DFT results

crystal; case; method; remark; transition-state energy relative to the separated reactants [eV]; activation energy from the adsorbed state [eV]; adsorbed-product state energy with respect to the isolated reactants [eV]; overall reaction energy, separated reactants to separated products [eV]
amorphous SiO₂ film surface with an areal OH density of 4.1/nm²; "reaction O-H* + MoO2Cl2 → O-MoO2Cl* + HCl at a full inhibitor layer of trimethoxy(phenyl)silane (bound by SiPh(OMe)3 + H* → SiC8H11O2* + CH4O; 2.1 per nm²), 1.45 nm² supercell"; HSE06-D3(BJ)//r²SCAN+rVV10; "not checked against measurements; one patch of a glass that a learned potential made; the slab has a lower form"; -0.12; 0.56; -0.39; -0.20
amorphous HfO2 with 6.7 OH per nm²; "reaction [C4H9S]* + Hf(MeCp)2Me2 → Me* + [C4H9S]Hf(MeCp)2Me (Hf(MeCp)2Me2 = dimethylbis(methylcyclopentadienyl)hafnium) at a full inhibitor layer of butanethiol (bound by BuSH + OH* → C4H9S* + H2O; 3.3 per nm²), less one molecule per cell,, 1.19 nm² cell"; ωB97M-V//r²SCAN+rVV10; "not checked against measurements; one patch of a glass that a learned potential made"; 0.17; 1.18; 0.12; 1.65